Calculations on the (100) surface of K2CdSnS4 (space group I-4) (18.1 Å film) with HSE06 hybrid DFT yield an electron affinity χ of 3.53 eV.